r2SCAN + Boltzmann transport with a constant mean free path predicts that monoclinic LaPt2Ge2 [P2_1/c] (r2SCAN-relaxed structure, b < c < a) (remark: this method missed its lab check; the bands' parts of the mean Hall coefficient nearly cancel, so unequal scattering could change even its sign; so anisotropic that a polycrystal's value can lie far from the mean) has an ordinary Hall coefficient R0 in the weak-field limit at 295 K, averaged over directions (negative for electron-like carriers) of 0.849 ×10⁻¹⁰ m³/C.

PBEsol on HSE06 geometries predicts that Ti on Sn's site in rutile SnO2 [P42/mnm] (charge +1, spin 1/2, about C2v symmetry, nucleus: Sn with 6 O at 2.05 to 2.10 Å, 4.76 Å from the atom with the most spin) has a N↑ − N↓ in the atom's Voronoi cell of -0.001 electrons.

r2SCAN ΔSCF on r2SCAN+rVV10 geometries predicts that a C atom (in a molecule with no bond to the surface; bonded to 3 H and C; one of 2 alike) of intact adsorbed 3-hexyne on (101) face of alpha-cristobalite SiO2 carrying 4.9 hydroxyls per square nanometre as single silanols (0.61 nm⁻² coverage) (remark: its lab check passed, but had no case like this) has a C 1s core-level binding energy (CLBE, from the surface's pre-adsorption vacuum level, aligned to one measured peak) of 290.14 eV.

LAK + Boltzmann transport gives face-centred cubic rhodium (100) with 7.8 × 10¹⁸ oxygen atoms per m², deposited randomly and annealed (sample-averaged (N = 2), 116 Å² surface area per cell) (remark: the same calculation in r2SCAN missed its lab check) a drift-momentum loss fraction 1 − p on electron scattering (specular = 0) of 0.950 and a slope of film resistivity versus inverse thickness per surface, thick-film limit of 6.27 μΩ cm nm.

r2SCAN ΔSCF on r2SCAN+rVV10 geometries gives a surface Ir atom (bonded to 9 Ir, and to Cl of the adsorbate; level with the adsorbate-free surface's top heavy atom; one of 4 alike) beside the adsorbed product of the step TaCl5 → TaCl4* + Cl* on clean Ir(111) (0.98 nm⁻² coverage) (remark: its lab check passed, but had no case like this; the product may have lower forms) a binding energy of the Ir 4f7/2 photoemission line (zero at the Fermi level, calibrated using one measured line) of 60.43 eV, an Ir 4f7/2 CLS relative to the substrate component of -0.38 eV, an initial-state Ir 4f7/2 chemical shift referenced to the substrate signal of -0.37 eV and a final-state relaxation term in BE(Ir 4f7/2) − BE(substrate Ir 4f7/2) of -0.01 eV.

PBE0-D3(BJ)//ωB97X-D3(BJ) gives gaseous ReO3 (name: rhenium trioxide) a vertical IP of 11.28 eV.

rev-vdW-DF2 predicts that the surface reaction NH3_ads → NH2_ads + H_ads on Ru(0001) with 11.8 × 10¹⁴ cm⁻² of preadsorbed O (supercell area of 1.02 nm²) (remark: this method missed its lab check on clean surfaces' barriers) has a forward barrier Ea,fwd, referenced to the adsorbed reactant of 1.94 eV, a reverse reaction barrier with respect to separately adsorbed products of 0.62 eV and a transition-state destabilization relative to the clean surface, both energies referenced to the gas (positive = less stable) of 0.26 eV.

transition-state theory on HSE06-D3(BJ)//r2SCAN+rVV10 gives the reaction O-H* + HfI4 → O-HfI3* + HI at a full inhibitor layer of trimethoxy(propyl)silane (bound by Si(nPr)(OMe)3 + H* → SiC5H13O2* + CH4O; 2.5 per nm²), less one molecule per cell, on amorphous HfO2 surface with an OH density of 6.7 nm⁻² (1.19 nm² supercell, gas pressure 10 Pa) (remark: not checked against measurements; from a constrained structure, not a true saddle; one patch of a glass that a learned potential made; the constraint may raise the top; the true top may be higher; with estimated vibrations) a log10 of net reaction events per site per second at 150 °C, disregarding competing reactions of -2.2, a log10 of net reaction events per site per second at 250 °C, disregarding competing reactions of 0.7 and a log10 of net reaction events per site per second at 350 °C, disregarding competing reactions of 2.5.

HSE06-D3(BJ)//r2SCAN+rVV10 predicts that the reaction Al(CH3)3(g) → Al(CH3)2* + CH3* (dissociative adsorption; Al(CH3)2 goes to the C atom and CH3 to the Si atom) at an atom of a step's edge and a top atom bonded to it (bare Si and bare C) on 4H-polytype SiC, (000-1) surface with bilayer steps, remaining dangling bonds terminated by H (2.62 nm² supercell) (remark: not checked against measurements) has a precursor-state adsorption energy before reaction (negative = bound) of -1.81 eV and a ΔE_rxn from the separated reactants to the product of -3.51 eV.

CCSD(T)//ωB97X-D3(BJ) predicts that the gas-phase dissociative electron attachment e⁻ + Ge(OH)(OiPr) → Ge(OiPr)⁻ + OH (remark: not checked against measurements) has a thermochemical threshold Eth(0 K) of 3.86 eV.

PBEsol + Boltzmann transport with a constant mean free path gives La2Ir7 [R-3m] (r2SCAN structure) (remark: the same calculation in r2SCAN missed its lab check) a Hall carrier density at 295 K from the absolute value of the average Hall coefficient of 3.17 ×10²² cm⁻³ and a Hall mobility at 295 K divided by the mean free path in nm of 1.24 cm² V⁻¹ s⁻¹.

RPBE//rev-vdW-DF2 predicts that the reaction RuO(OH)* + H* → RuO* + H2O* on Al-terminated RuAl(100) (remark: a lower path, on which other bonds change too, may exist; only an estimate, as no saddle converged) has an activation barrier from reactants adsorbed at infinite separation of 1.30 eV.